Calculated properties

According to SG4, the (100) surface of Mg2Cd3S3Se2 (Imm2) (4.2 Å film) has a calculated energy gap of 2.29 eV.

According to HISS, the (100) surface of Ti2Se (C2/m) (13.7 Å film) has a calculated energy gap of 0.00 eV.

According to r²SCAN, Sr2HfS4 (No. 55) has a calculated energy gap of 1.86 eV.

At the HSE06 level, WSO2 (Cmmm) shows a calculated energy gap of 0.00 eV.

At the r2SCAN+rVV10 level, a V2WMo2(10-11) slab (No. 166) (3.6 Å film) shows a calculated energy gap of 0.00 eV.

According to HSE06, Sr2MgCd3Sb2Bi2 (No. 8) has a calculated energy gap of 0.57 eV.

According to HISS, a (100) film of CuGa2AsTe2 (about 10 Å thick (on the ordered crystal's own axes), with P for the outermost As) has a calculated energy gap of 0.59 eV.

At the GW (G0W0@r2SCAN) level, the (001) surface of α-cristobalite SiO2 (P41212) (8.8 Å film) shows a calculated energy gap of 7.75 eV. As measured, bulk SiO2 (amorphous, fused silica) has a band gap of 9.0 eV (298 K).

According to r2SCAN+SOC, a MgCu2SiSe3Te(010) slab (No. 8) (12.2 Å film) has a calculated energy gap of 1.85 eV.

According to HSE06, a RuAsSe(010) slab (No. 14) (9.1 Å film) has a calculated energy gap of 0.23 eV.

According to PBEsol, Sr3Lu4O9 (R32) has a calculated energy gap of 3.00 eV.

According to HISS, the (11-20) surface of YScCSe (R3m) (3.6 Å film) has a calculated energy gap of 2.15 eV.